First-principles data

rhombohedral Cr1 Mg3 N8 Ta3 (No. 166) by DFT-r2SCAN → Cr quadrupolar coupling magnitude 7.44 MHz, highest NQR transition frequency for Cr 3.72 MHz, V<sub>zz</sub> at the Ta nucleus 17.0 ×10²¹ V/m², asymmetry parameter η of the Ta EFG tensor 0.41, Ta quadrupolar coupling magnitude 1306 MHz, highest NQR transition frequency for Ta 275 MHz
monoclinic Ag2 Hg1 S1 Sn1 Te3 (No. 8) by r²SCAN+rVV10 → Sn 5p electron count per atom (filled states) 2.1, Te 5s electron count per atom (filled states) 1.8, Te 5s-band center vs. VBM (occupied states) -11.38 eV, Te 5p electron count per atom (filled states) 4.6, Te 5p-band center vs. VBM (occupied states) -2.67 eV, S 3p electron count per atom (filled states) 4.8
orthorhombic B4 Dy1 Mo1 (No. 55) by DFT-r2SCAN → elastic tensor component C<sub>11</sub> 497 GPa, elastic tensor component C<sub>12</sub> 85.1 GPa, elastic tensor component C<sub>13</sub> 103 GPa, elastic tensor component C<sub>22</sub> 493 GPa, elastic tensor component C<sub>23</sub> 112 GPa, elastic tensor component C<sub>33</sub> 427 GPa
orthorhombic Cs1 N1 O1 Ti1 (No. 29) by DFT-r2SCAN → average Bader volume per Cs atom 32.9 Å³, average Bader volume per Ti atom 8.7 Å³, average Bader volume per O atom 17.4 Å³, average Bader volume per N atom 17.7 Å³
monoclinic Ni2 Rh1 V2 (No. 12) by DFT-r2SCAN → mean Bader effective charge Q<sub>B</sub> of V 1.00 e, mean Bader effective charge Q<sub>B</sub> of Ni -0.51 e, mean Bader effective charge Q<sub>B</sub> of Rh -0.99 e
KNa2NbBr8 (P-1) by r²SCAN+rVV10 → formation energy per atom -1.36 eV atom⁻¹
NiPtGeO6 (P-31c) by r²SCAN+U → elastic tensor component C<sub>11</sub> 351 GPa, elastic tensor component C<sub>12</sub> 151 GPa, elastic tensor component C<sub>13</sub> 105 GPa, elastic tensor component C<sub>33</sub> 175 GPa, elastic tensor component C<sub>44</sub> 74.3 GPa, elastic tensor component C<sub>15</sub> -11.5 GPa
tetragonal Au1 Co2 Zr3 (No. 123) by DFT-r2SCAN → d ln M/d ln V 1.28, B 136 GPa
monoclinic Li1 Pa2 Pt3 (No. 12) by DFT-r2SCAN → CIELAB lightness L* 76, CIE 1976 a* coordinate 1, CIE 1976 b* coordinate 3, CIELAB chroma 3
tetragonal Au4 Mg2 Y1 Zr1 (No. 123) by DFT-r2SCAN → total DOS at the Fermi energy calculated with SOC 0.52 per eV per atom
cubic Au2 S1 (No. 224) by DFT-r2SCAN → density-of-states mass of conduction electrons 0.50 mₑ, effective density of states for electrons at T = 300 K 8.8e+18 cm⁻³, energy separation between the two lowest conduction bands 0.00 eV, m<sub>h</sub> 1.5 mₑ, valence band DOS mass 3.9 mₑ, VB effective density of states at 300 K 1.9e+20 cm⁻³
C15H13MnNO5 (P-1) by r²SCAN+rVV10 → elastic tensor component C<sub>45</sub> 0.5 GPa, elastic tensor component C<sub>46</sub> 2.4 GPa, elastic tensor component C<sub>56</sub> 0.6 GPa
C15H15NO8 (P-1) by r²SCAN+rVV10 → energy above the convex hull 325 meV/atom, E<sub>coh</sub> per atom 4.90 eV atom⁻¹, D<sub>calc</sub> 1.54 g/cm³
orthorhombic Fr1 O2 Pt1 Rb2 (No. 58) by r²SCAN+rVV10 → hole effective mass along [100] 6.9 mₑ, m<sub>h</sub>* along c 10 mₑ, hole effective mass along b 16 mₑ
rhombohedral Ce6 Nb1 O12 (No. 148) by DFT-HSE06 → magnitude of the largest Ce magnetic moment within atomic spheres 0.78 Bohr magnetons
monoclinic In1 Mg1 Sn1 (No. 10) by DFT-r2SCAN → In–In nearest-neighbor distance 2.89 Å, closest Mg–Sn contact distance 3.10 Å
monoclinic Ag3 F6 I2 Os1 (No. 12) by DFT-r2SCAN → abs(m<sub>spin</sub>) on Os (SOC) 1.35 Bohr magnetons
Ca2IrZn3 (P63/mmc) by DFT-r2SCAN → plasma energy 4.24 eV, root-mean-square Fermi velocity 4.86 ×10⁵ m/s, resistivity–mean free path product (ρλ) 14.2 ×10⁻¹⁶ Ω m², ħω_p,min 4.05 eV, maximum plasma frequency 4.59 eV, ρ<sub>0λ</sub> along the best axis 12.3 ×10⁻¹⁶ Ω m²
hexagonal Cd2 Hg1 Mg6 (No. 189) by DFT-r2SCAN → computed energy gap 0.00 eV
rhombohedral Cl1 Nb1 Se1 (No. 160) by r²SCAN+rVV10 → average Bader volume per Nb atom 14.2 Å³, average Bader volume per Se atom 25.8 Å³, average Bader volume per Cl atom 22.9 Å³
Be2SnGeP4 (I-4) by DFT-r2SCAN → density-of-states mass of conduction electrons 0.68 mₑ, effective density of states for electrons at T = 300 K 1.4e+19 cm⁻³, energy separation between the two lowest conduction bands 0.01 eV, m<sub>h</sub> 0.35 mₑ, valence band DOS mass 0.84 mₑ, VB effective density of states at 300 K 1.9e+19 cm⁻³
orthorhombic Ba4 H1 P1 S2 (No. 74) by r²SCAN+rVV10 → V<sub>zz</sub> at the P nucleus -0.94 ×10²¹ V/m², asymmetry parameter η of the P EFG tensor 0.55, V<sub>zz</sub> at the H nucleus 0.014 ×10²¹ V/m², asymmetry parameter η of the H EFG tensor 0.21, H quadrupolar coupling magnitude 0.0009 MHz, highest NQR transition frequency for H 0.0008 MHz
monoclinic H3 K1 Na1 Rb1 (No. 11) by r²SCAN shifted to the HSE06 gap → direct-transition absorption onset at α = 1 × 10⁴ cm⁻¹ 4.32 eV, computed absorption threshold measured from the band-gap energy 0.22 eV, direct-transition absorption onset at α = 10 × 10⁴ cm⁻¹ 4.78 eV, α<sub>dir</sub>(589 nm) 0.00 per μm, ideal solar cell efficiency for a 0.5 μm thick absorber with direct absorption only 0.0 %
HgS (P42/mnm) by r²SCAN+rVV10 → absorptive part of the interband relative permittivity at 3 eV 5.0, absorptive part of the interband relative permittivity at 5 eV 6.8